Computed values

## Ge(110):H (1 H per top Ge), etch step (*Ge)(*GeH)GeF2 + F2(g) → (*GeH)GeF3 + *GeF (F2 breaking the Ge-Ge back bond; once the site has reacted with 1 HF), 1.36 nm² surface cell
r2SCAN+rVV10 results
remark: not checked against measurements
reaction energy (from the separated reactants to the product): -6.58 eV

## (0001) face of β-Si3N4 bearing 6.0 NH2 and 6.0 NH per 100 Å², reaction N-H* + N-Sn(NMe2)3* → (N)2Sn(NMe2)2* + HNMe2 (later ligand exchange; following N-H* + Sn(NMe2)4 → N-Sn(NMe2)3* + HNMe2; the grafted Sn is bonded to one NH of the surface), 1.50 nm² supercell
r2SCAN+rVV10 results
remark: not checked against measurements; may be largely strain
reaction energy (to the separated products): 0.59 eV
reaction energy (to the adsorbed products, before desorption): 0.23 eV
desorption energy of the gaseous product: 0.36 eV

## dissociation of adsorbed cyclo[CH2CH2CH2CH2CH2CH2CH2CH] into adsorbed cyclo[CH2CH2CH2CH2CH2CH2CHCH] and adsorbed H on the Al/Cu-terminated η2-CuAl(001) slab (axis convention b < c < a)
rev-vdW-DF2 results
remark: not checked against measurements
reaction energy (each species adsorbed separately): 0.17 eV

## AlClI* → AlCl* + I* step on the (101) face of Al/Cu-terminated θ-CuAl2
rev-vdW-DF2 results
remark: this method puts whole depositions too far uphill
reaction energy (each species adsorbed separately): -0.21 eV

## the reaction H2O* → OH* + H* on Rh(211) precovered with 7.5 O per nm², 1.07 nm² cell
RPBE//rev-vdW-DF2 results
remark: not checked against measurements
reaction energy (each species adsorbed separately): 0.31 eV

## a-SnO2, reaction Sn-O + HBr → Sn-Br + H-O of one molecule with one Sn-O bond, a single typical 2.05 Å bond between the attacked Sn (bound to 6 O) and the leaving O (bound to 3 Sn, angles to the bond 102° and 130°)
r2SCAN+rVV10 results
remark: this method missed its lab check on reaction energies; a learned potential made the glass; other bonds change too; the search is unsure in glasses with a metal; includes a lasting rearrangement of the glass
reaction energy (from the free gas and the empty glass, negative if favourable): 2.59 eV

## reaction SiBr* + H* → HBr* + Si* on Si-terminated HfSi(210) (axes b < c < a)
rev-vdW-DF2 results
remark: not checked against measurements
reaction energy (each species adsorbed separately): 1.05 eV

## anatase TiO2(001) surface hydroxylated with 4.7 singly coordinated (terminal) OH per nm², reaction O-H* + SiH2Cl2 → O-SiH2Cl* + HCl (first ligand exchange), 1.28 nm² surface cell
rev-vdW-DF2//r2SCAN+rVV10 results
remark: not checked against measurements; other bonds change too
reaction energy (from the separated reactants to the separated products): 0.07 eV